First-principles data

Crystal & System & Theory & Remark & Result \\
\hline
α-cristobalite SiO2(101) surface with 4.9 single silanol groups per nm² & C atom (in a molecule with no bond to the surface; bonded to H, O and C) of intact adsorbed butanal, coverage 0.61 per nm² & PBEsol ΔSCF on r2SCAN+rVV10 geometries & its lab check passed, but had no case like this; at best metastable, as a reacted form is lower; less sure, as electrons probably drifted into a level that the hole pulls down & core-level C 1s binding energy (from the vacuum level of the adsorbate-free surface, calibrated to one measured line) 293.84 eV \\
Ru(0001)-(2×2) with 0.25 ML of O in hcp sites & C atom (in C6H18N3Sn; bonded to 3 H and N; C-N 1.47 Å; one of 5 alike) of reacted Sn(NMe2)4 (split into C6H18N3Sn (on Ru) and C2H6N (on Ru)), coverage 0.99 per nm² & PBEsol ΔSCF on r2SCAN+rVV10 geometries & its lab check passed, but had no case like this; other products may be lower & core-level C 1s binding energy (from the Fermi level, calibrated to one measured line) 284.89 eV \\
bare monoclinic HfO2(-111) & C atom (in C2H3O2; bonded to 2 O and C) of reacted acetic acid (split into C2H3O2 (on Hf) and H (on O)), coverage 0.76 per nm² & PBEsol ΔSCF on r2SCAN+rVV10 geometries & its lab check passed, but had no case like this; other products may be lower; less sure, as electrons probably drifted into a level that the hole pulls down & core-level C 1s binding energy (from the vacuum level of the adsorbate-free surface, calibrated to one measured line) 293.83 eV \\